Calculations on the reactant complex of the gas-phase ligand exchange W((CH3)3CN)2(N(CH3)2)2 + AlH3 → WH((CH3)3CN)2(N(CH3)2) + AlH2(N(CH3)2) (singlet) with ωB97M-V//ωB97X-D3(BJ) (remark: not checked against measurements) yield a relative enthalpy ΔH at 298 K (isolated reactants taken as zero) of -142.1 kJ mol⁻¹.

Calculations on SiH3CH3(ads) → SiH2CH3(ads) + H(ads) on Si-terminated tetragonal WSi2(112), CH3-precovered at 4.8 nm⁻² (1.24 nm² surface supercell) with RPBE//rev-vdW-DF2 (remark: the surface itself rearranges; the layer rearranges into a higher form than its reference, and a lower one may exist; the barrier may be too low, as DFT didn't follow the whole path; DFT didn't follow the whole path; it binds differently on the clean surface) yield a change in apparent activation energy relative to the clean surface, both measured from the gas phase of 1.30 eV.